1. N-decorated O vacancy near the interface of amorphous SiO₂ on amorphous InGaZnO₄ (interface model 2), depth in a-SiO₂ = 5.7 Å, relative to interface 1: DFT-r2SCAN (remark: one site in one model; not checked against measurements) ΔE of the passivation reaction with N₂ molecules as reference, EF = midgap of a-InGaZnO₄ (ΔE < 0 exothermic) 0.14 eV, passivation reaction energy at the midgap Fermi level of amorphous InGaZnO₄, NH₃ consumed and 3/2 H₂ formed (negative if exothermic) 1.13 eV
2. O vacancy with added N near the amorphous HfO₂/amorphous InGaZn₄O₇ interface, depth in a-InGaZn₄O₇ = 0.6 Å, relative to interface 1: DFT-r2SCAN (remark: one site in one model; a nearby site is lower; a lower state of another sort isn't counted; includes a wider rearrangement of the stack; a lower structure may be missing; not checked against measurements) ΔE of the passivation reaction with N₂ molecules as reference, EF = midgap of a-InGaZn₄O₇ (ΔE < 0 exothermic) 2.36 eV, passivation reaction energy at the midgap Fermi level of amorphous InGaZn₄O₇, NH₃ consumed and 3/2 H₂ formed (negative if exothermic) 3.35 eV
3. O vacancy with one extra N atom near the interface between (001)-oriented bixbyite In₂O₃ and an amorphous Al₂O₃ overlayer, depth in a-Al₂O₃ = 0.1 Å, relative to interface 1: HISS (remark: one site in one model; a nearby site is lower; a lower state of another sort isn't counted; a lower structure may be missing; includes a wider rearrangement of the stack; not checked against measurements) energy change on passivation, with atoms drawn from or returned to molecular N₂ and the Fermi energy at the bandgap center of bixbyite-phase In₂O₃ (negative if energy is released) 0.88 eV, passivation reaction energy (negative if exothermic) from NH3, releasing 3/2 H2 (Fermi level at mid-gap of bixbyite In2O3) 2.10 eV
4. an O vacancy with added N near the interface of amorphous Al2O3 on amorphous InGaZn4O7, 2.2 Å into the amorphous InGaZn4O7 from interface 1: HISS (remark: one site in one model; a lower structure may be missing; includes a wider rearrangement of the stack; not checked against measurements) ΔE of the passivation reaction with N₂ molecules as reference, EF = midgap of a-InGaZn₄O₇ (ΔE < 0 exothermic) 1.79 eV, passivation reaction energy at the midgap Fermi level of amorphous InGaZn₄O₇, NH₃ consumed and 3/2 H₂ formed (negative if exothermic) 3.02 eV
5. O vacancy with added N near the amorphous Al₂O₃/amorphous InGaZnO₄ interface, depth in a-InGaZnO₄ = 6.4 Å, relative to interface 1: HISS (remark: one site in one model; the defect moves or rebonds away from this site; a lower structure may be missing; includes a wider rearrangement of the stack; not checked against measurements) ΔE of the passivation reaction with N₂ molecules as reference, EF = midgap of a-InGaZnO₄ (ΔE < 0 exothermic) 1.18 eV, passivation reaction energy at the midgap Fermi level of amorphous InGaZnO₄, NH₃ consumed and 3/2 H₂ formed (negative if exothermic) 2.41 eV
6. O vacancy with added N near the amorphous Al₂O₃/amorphous InGa₃Zn₂O₈ interface, depth in a-InGa₃Zn₂O₈ = 1.1 Å, relative to interface 1: DFT-r2SCAN (remark: one site in one model; a lower structure may be missing; includes a wider rearrangement of the stack; not checked against measurements) ΔE of the passivation reaction with N₂ molecules as reference, EF = midgap of a-InGa₃Zn₂O₈ (ΔE < 0 exothermic) 2.20 eV, passivation reaction energy at the midgap Fermi level of amorphous InGa₃Zn₂O₈, NH₃ consumed and 3/2 H₂ formed (negative if exothermic) 3.19 eV